B3LYP-D4/C-PCM run on the first transition state in the aqueous oxidation of the Ge-Si bond of GeH(SiH3)(OH)-SiH3 (a cluster model of SiGe) by H2O2, 3 further explicit waters, etchant at 1 mol/L, multistep oxidation; at this point: Si-O forms and 2 H transfers finished: germanium–silicon separation along the bond to the leaving group = 2.408 angstrom, imaginary frequency magnitude = 606 1/cm
B3LYP-D4/C-PCM run on the second transition state in the aqueous cleavage of the Ge-Si bond of Ge(OH)3-SiH3 (a cluster model of SiGe) by HF, 3 further explicit waters, etchant at 1 mol/L, associative path; at this point: Ge-Si breaks finished: germanium–silicon separation along the bond to the leaving group = 3.581 angstrom, imaginary frequency magnitude = 79 1/cm
B3LYP-D4/C-PCM run on first activated complex in the rupture of the Ge-Si bond of the SiGe model cluster Ge(OH)₃-SiH₃ by H2O in aqueous medium, 3 further explicit waters, in pure water, associative path; at this point: Ge-O forms and 2 H transfers finished: germanium–silicon separation along the bond to the leaving group = 2.400 angstrom, imaginary frequency magnitude = 746 1/cm, internuclear distance of the nascent Ge–O bond = 1.990 angstrom, ∠(incoming group···central atom–leaving group) = 90 deg
B3LYP-D4/C-PCM run on first transition structure for hydrolytic Ge–Si bond scission aided by NH₃ in Ge(SiH₃)(OH)₂-SiH₃ (a molecular model of SiGe) in aqueous medium, 3 further explicit waters, etchant at 1 mol/L, associative path; at this point: Ge-O forms and H transfer finished: germanium–silicon separation along the bond to the leaving group = 2.392 angstrom, imaginary frequency magnitude = 539 1/cm, internuclear distance of the nascent Ge–O bond = 2.558 angstrom, ∠(incoming group···central atom–leaving group) = 78 deg
B3LYP-D4/C-PCM run on TS1 for Ge-Si cleavage of GeH(SiH₃)₂-SiH₃ (SiGe cluster model) by aqueous F⁻, 3 further explicit waters, etchant at 1 mol/L, direct path with no adduct; at this point: Ge-F forms, Ge-O forms and Ge-Si breaks finished: germanium–silicon separation along the bond to the leaving group = 3.868 angstrom, imaginary frequency magnitude = 58 1/cm
B3LYP-D4/C-PCM run on the second transition state in the aqueous oxidation of the Ge-Si bond of Ge(OH)3-SiH3 (a cluster model of SiGe) by H2O2, 3 further explicit waters, etchant at 1 mol/L, multistep oxidation; at this point: Ge-Si breaks and H transfer finished: germanium–silicon separation along the bond to the leaving group = 2.589 angstrom, imaginary frequency magnitude = 132 1/cm
B3LYP-D4/C-PCM run on the first transition state in the aqueous cleavage of the Ge-Si bond of Ge(SiH3)(OH)2-SiH3 (a cluster model of SiGe) by HF2⁻ with NH4⁺, 3 further explicit waters, etchant at 1 mol/L, its parts already together, associative path; at this point: Ge-F forms finished: germanium–silicon separation along the bond to the leaving group = 2.405 angstrom, imaginary frequency magnitude = 51 1/cm, internuclear distance of the nascent Ge–F bond = 2.773 angstrom, ∠(incoming group···central atom–leaving group) = 89 deg
B3LYP-D4/C-PCM run on second transition state for Ge–Si bond cleavage in GeH(SiH₃)F-SiH₃ (SiGe cluster model) by HF in aqueous solution, 3 further explicit waters, etchant at 1 mol/L, associative path; at this point: Ge-Si breaks and H transfer finished: germanium–silicon separation along the bond to the leaving group = 3.427 angstrom, imaginary frequency magnitude = 407 1/cm
B3LYP-D4/C-PCM run on first transition state in the aqueous oxidation of the Ge-Si bond of Ge(OSiH3)2(SiH3)-SiH3 (a cluster model of SiGe under its native oxide) by H2O2, 3 further explicit waters, etchant at 1 mol/L, multistep oxidation; at this point: Si-O forms, Ge-Si breaks and H transfer finished: germanium–silicon separation along the bond to the leaving group = 2.595 angstrom, imaginary frequency magnitude = 176 1/cm
B3LYP-D4/C-PCM run on first transition state for cleavage of the Ge–Si bond in the SiGe cluster model Ge(SiH₃)₂F-SiH₃ by OH⁻ in aqueous solution, 3 further explicit waters, etchant at 1 mol/L, associative path; at this point: Ge-O forms and 2 H transfers finished: germanium–silicon separation along the bond to the leaving group = 2.401 angstrom, imaginary frequency magnitude = 727 1/cm, internuclear distance of the nascent Ge–O bond = 2.635 angstrom, ∠(incoming group···central atom–leaving group) = 82 deg
B3LYP-D4/C-PCM run on transition state in the aqueous oxidation of the Ge-Si bond of GeH(SiH3)2-SiH3 (a cluster model of SiGe) by H2O2, 3 further explicit waters, etchant at 1 mol/L, one-step oxidation; at this point: Ge-O forms, Si-O forms, Ge-Si breaks, O-O breaks and 4 H transfers finished: germanium–silicon separation along the bond to the leaving group = 2.584 angstrom, imaginary frequency magnitude = 293 1/cm, internuclear distance of the nascent Ge–O bond = 2.717 angstrom, ∠(incoming group···central atom–leaving group) = 39 deg
ωB97X-D3(BJ) run on gas-phase silylation reaction GeCl₄ + SiH₂Cl₂ → GeCl₃SiHCl₂ + HCl finished: interatomic distance R(Ge-Si) of the newly created bond in the first product = 2.36 angstrom, Mayer bond order of the first product's new germanium–silicon bond = 0.84, Hirshfeld charge of Ge in the first product = 0.31 e, length of the newly formed H–Cl bond in the second product = 1.28 angstrom, H-Cl Mayer BO (bond formed, product 2) = 0.99
B3LYP-D4/C-PCM run on first transition state in the aqueous oxidation of the Ge-Si bond of Ge(SiH3)(OH)2-SiH3 (a cluster model of SiGe) by H2O2, 2 further explicit waters, etchant at 1 mol/L, multistep oxidation; at this point: Si-O forms and 2 H transfers finished: germanium–silicon separation along the bond to the leaving group = 2.419 angstrom, imaginary frequency magnitude = 424 1/cm
B3LYP-D4/C-PCM run on second intermediate in the aqueous cleavage of the Ge-Si bond of Ge(SiH3)(OH)2-SiH3 (a cluster model of SiGe) by F⁻, 4 further explicit waters, etchant at 1 mol/L, associative path; at this point: with the bond broken and a new group on the center finished: germanium–silicon separation along the bond to the leaving group = 3.931 angstrom, length of the new Ge-F bond = 1.792 angstrom, entering group–reaction centre–leaving group bond angle = 150 deg
B3LYP-D4/C-PCM run on TS1 for Ge-Si cleavage of Ge(SiH₃)₃-SiH₃ (SiGe cluster model) by aqueous F⁻, 3 further explicit waters, etchant at 1 mol/L, direct path with no adduct; at this point: Ge-F forms and Ge-Si breaks finished: germanium–silicon separation along the bond to the leaving group = 3.423 angstrom, imaginary frequency magnitude = 137 1/cm, internuclear distance of the nascent Ge–F bond = 1.893 angstrom, ∠(incoming group···central atom–leaving group) = 168 deg
B3LYP-D4/C-PCM run on first transition state for cleavage of the Ge–Si bond in the SiGe cluster model Ge(GeH₃)₂(OH)-SiH₃ by OH⁻ in aqueous solution, 3 further explicit waters, etchant at 1 mol/L, associative path; at this point: Ge-O forms and H transfer finished: germanium–silicon separation along the bond to the leaving group = 2.385 angstrom, imaginary frequency magnitude = 819 1/cm, internuclear distance of the nascent Ge–O bond = 2.755 angstrom, ∠(incoming group···central atom–leaving group) = 74 deg